CrB-type calcium monosilicide, (001) facet, 7.7-Å-thick slab by r²SCAN+D3(BJ) => electronic DOS in a window of about ±0.2 eV centered on the Fermi energy 0.431 states/eV per atom
β-tin(II) telluride, (001) facet, 15.7-Å-thick slab by LDA (remark: doubtful: it includes the strain energy of another functional's geometry) => γ<sub>surf</sub> 0.31 J m-2
CrTiN2 (space group R-3m) by PBEsol => electronic DOS in a window of about ±0.4 eV centered on the Fermi energy 0.410 states/eV per atom, spin polarisation near the Fermi level -6.24 %, maximum spin magnetic moment on a single atom 1.892 μ_B
trigonal CuInTe<sub>2</sub> (copper indium telluride) (space group P3m1, No. 156), (11-20) facet, 6.6-Å-thick slab by RPBE => ionisation energy 4.70 eV